## adsorbed CH4 on bare Ti(0001), associative (non-dissociative) adsorption at 0.84 nm⁻²
rev-vdW-DF2 results
remark: the program warned about an electronic state
shortest bond from adsorbate C to surface Ti: 2.62 angstrom

## CO on an initially clean TiO2(101) surface, anatase polymorph, associative (non-dissociative) adsorption at 0.86 nm⁻²
r2SCAN+rVV10 results
shortest bond from adsorbate C to surface Ti: 2.48 angstrom
largest Δd(C-O) on adsorption: -0.005 angstrom

## CO adsorbed on N/Ti-terminated TiN(100)
rev-vdW-DF2 results
shortest C–Ti bond length between adsorbate and surface: 2.14 angstrom
C–O bond distance in the adsorbate: 1.15 angstrom

## CH3C on the mixed silicon/titanium-terminated Ti5Si3 (0001) surface
rev-vdW-DF2 results
remark: the program warned about an electronic state
shortest C–Ti bond length between adsorbate and surface: 1.98 angstrom
shortest C–Si bond length between adsorbate and surface: 2.21 angstrom
shortest H–Ti bond length between adsorbate and surface: 2.09 angstrom
C-C bond length of the adsorbed species: 1.50 angstrom
longest intra-adsorbate C-H bond length: 1.15 angstrom

## BMe3 adsorbed on bare C54-TiSi2(001), coverage 0.64 per nm², intact
rev-vdW-DF2 results
remark: the thin slab distorts; the surface is metastable, as it has a lower form; a bond of the surface opens
shortest bond from adsorbate C to surface Ti: 2.44 angstrom

## COH adsorbed on Al-terminated γ-TiAl(110)
rev-vdW-DF2 results
shortest C–Ti bond length between adsorbate and surface: 2.05 angstrom
shortest C–Al bond length between adsorbate and surface: 2.06 angstrom
shortest O–Al bond length between adsorbate and surface: 2.04 angstrom
C–O bond distance in the adsorbate: 1.52 angstrom
O–H bond distance in the adsorbate: 0.98 angstrom

## CNH2 adsorbed on Al-terminated Al3Ti(110)
rev-vdW-DF2 results
shortest C–Ti bond length between adsorbate and surface: 2.01 angstrom
shortest C–Al bond length between adsorbate and surface: 2.05 angstrom
shortest N–Al bond length between adsorbate and surface: 2.06 angstrom
C–N bond distance in the adsorbate: 1.47 angstrom
N–H bond distance in the adsorbate: 1.03 angstrom